{"formula": "tetragonal FeS", "xc": "r2SCAN+rVV10", "largest local moment [μ_B]": 2.93, "μ_0M_s [T]": 0.00, "energetic preference for ferromagnetism over the lowest-lying alternative ordering [meV per magnetic atom]": -369, "measured": "FeS (hexagonal): ordered moment 4 μB (for Fe, neutron diffraction)"}
{"formula": "K4RhO5", "sg": "I4", "xc": "DFT (r2SCAN)", "largest local moment [μ_B]": 1.13, "μ_0M_s [T]": 0.00, "energetic preference for ferromagnetism over the lowest-lying alternative ordering [meV per magnetic atom]": -7}
{"formula": "VWC2", "sg": "#194", "xc": "DFT (r2SCAN)", "largest local moment [μ_B]": 0.72, "μ_0M_s [T]": 0.00, "abs(P(E_F)) [%]": 0.0, "energetic preference for ferromagnetism over the lowest-lying alternative ordering [meV per magnetic atom]": -5.2}
{"formula": "MnIr(CN)3", "sg": "#63", "xc": "DFT (r2SCAN)", "largest local moment [μ_B]": 3.91, "μ_0M_s [T]": 0.00, "abs(P(E_F)) [%]": 0.0, "energetic preference for ferromagnetism over the lowest-lying alternative ordering [meV per magnetic atom]": -51.1}
{"formula": "K3U4O12", "sg": "#99", "xc": "DFT (r2SCAN)", "largest local moment [μ_B]": 0.91, "μ_0M_s [T]": 0.00, "energetic preference for ferromagnetism over the lowest-lying alternative ordering [meV per magnetic atom]": -14}
{"formula": "GdRh2Si2", "sg": "#139", "xc": "DFT (PBE)", "largest local moment [μ_B]": 7.02, "μ_0M_s [T]": 0.00, "abs(P(E_F)) [%]": 0.0, "energetic preference for ferromagnetism over the lowest-lying alternative ordering [meV per magnetic atom]": -20}
{"formula": "LiCuVF7", "sg": "#5", "xc": "r2SCAN+U", "largest local moment [μ_B]": 0.78, "μ_0M_s [T]": 0.00, "energetic preference for ferromagnetism over the lowest-lying alternative ordering [meV per magnetic atom]": -13}
{"formula": "WCrB4", "sg": "#191", "xc": "DFT (r2SCAN)", "largest local moment [μ_B]": 2.34, "μ_0M_s [T]": 0.00, "abs(P(E_F)) [%]": 0.0, "energetic preference for ferromagnetism over the lowest-lying alternative ordering [meV per magnetic atom]": -33.3}
{"formula": "AgF2", "sg": "#64", "xc": "DFT (r2SCAN)", "largest local moment [μ_B]": 0.48, "μ_0M_s [T]": 0.00, "energetic preference for ferromagnetism over the lowest-lying alternative ordering [meV per magnetic atom]": -67, "measured": "AgF2 (orthorhombic, Pbca): ordered moment 0.66 μB (for Ag, 4.2 K)"}
{"formula": "FeRuTa2O8", "sg": "#44", "xc": "r2SCAN+U", "largest local moment [μ_B]": 3.94, "μ_0M_s [T]": 0.00, "energetic preference for ferromagnetism over the lowest-lying alternative ordering [meV per magnetic atom]": -60}
{"formula": "GdRe4GeSi", "sg": "P2/m", "xc": "DFT (r2SCAN)", "largest local moment [μ_B]": 7.05, "μ_0M_s [T]": 0.00, "abs(P(E_F)) [%]": 0.0, "energetic preference for ferromagnetism over the lowest-lying alternative ordering [meV per magnetic atom]": -2}
{"formula": "MnFeRu6", "sg": "#63", "xc": "DFT (PBEsol)", "largest local moment [μ_B]": 1.92, "μ_0M_s [T]": 0.00, "abs(P(E_F)) [%]": 0.0, "energetic preference for ferromagnetism over the lowest-lying alternative ordering [meV per magnetic atom]": -39}
{"formula": "Pd(BF4)F", "sg": "#63", "xc": "DFT (r2SCAN)", "largest local moment [μ_B]": 1.26, "μ_0M_s [T]": 0.00, "energetic preference for ferromagnetism over the lowest-lying alternative ordering [meV per magnetic atom]": -275}
{"formula": "NaCl-type GdAs", "xc": "DFT (r2SCAN)", "largest local moment [μ_B]": 7.03, "μ_0M_s [T]": 0.00, "abs(P(E_F)) [%]": 0.0, "energetic preference for ferromagnetism over the lowest-lying alternative ordering [meV per magnetic atom]": -4}
{"formula": "ThMnSi", "sg": "P4/nmm", "xc": "DFT (r2SCAN)", "largest local moment [μ_B]": 3.50, "μ_0M_s [T]": 0.00, "abs(P(E_F)) [%]": 0.0, "energetic preference for ferromagnetism over the lowest-lying alternative ordering [meV per magnetic atom]": -144.5}
{"formula": "U2IrGe2", "sg": "#12", "xc": "DFT (r2SCAN)", "remark": "the magnetic order is undecided", "largest local moment [μ_B]": 2.34, "μ_0M_s [T]": 0.57, "abs(P(E_F)) [%]": 73, "energetic preference for ferromagnetism over the lowest-lying alternative ordering [meV per magnetic atom]": 3}
{"formula": "ZnMn2O3", "sg": "#115", "xc": "DFT (r2SCAN)", "largest local moment [μ_B]": 3.87, "μ_0M_s [T]": 0.00, "energetic preference for ferromagnetism over the lowest-lying alternative ordering [meV per magnetic atom]": -251}
{"formula": "KSrUTe3", "sg": "#12", "xc": "DFT (PBE)", "largest local moment [μ_B]": 2.72, "μ_0M_s [T]": 0.16, "abs(P(E_F)) [%]": 100, "energetic preference for ferromagnetism over the lowest-lying alternative ordering [meV per magnetic atom]": 1}
{"formula": "KNiSn2O6", "sg": "#12", "xc": "DFT (r2SCAN)", "remark": "the magnetic order is undecided", "largest local moment [μ_B]": 1.63, "μ_0M_s [T]": 0.07, "energetic preference for ferromagnetism over the lowest-lying alternative ordering [meV per magnetic atom]": 0.0}
{"formula": "LiFe2F6", "sg": "#3", "xc": "r2SCAN+U", "largest local moment [μ_B]": 4.07, "μ_0M_s [T]": 0.58, "energetic preference for ferromagnetism over the lowest-lying alternative ordering [meV per magnetic atom]": -25}
{"formula": "EuMnSbF", "sg": "#129", "xc": "DFT (r2SCAN)", "remark": "the magnetic order is undecided", "largest local moment [μ_B]": 6.73, "μ_0M_s [T]": 0.00, "energetic preference for ferromagnetism over the lowest-lying alternative ordering [meV per magnetic atom]": -163}
{"formula": "AgS2Cl6", "sg": "#2", "xc": "r2SCAN+rVV10", "largest local moment [μ_B]": 0.25, "μ_0M_s [T]": 0.00, "energetic preference for ferromagnetism over the lowest-lying alternative ordering [meV per magnetic atom]": -27}
{"formula": "RbCrO2", "sg": "R-3m", "xc": "DFT (r2SCAN)", "remark": "the magnetic order is undecided", "largest local moment [μ_B]": 2.51, "μ_0M_s [T]": 0.67, "energetic preference for ferromagnetism over the lowest-lying alternative ordering [meV per magnetic atom]": -0.3}
{"formula": "NaNi2O4", "sg": "#74", "xc": "r2SCAN+U", "largest local moment [μ_B]": 1.05, "μ_0M_s [T]": 0.16, "energetic preference for ferromagnetism over the lowest-lying alternative ordering [meV per magnetic atom]": 5}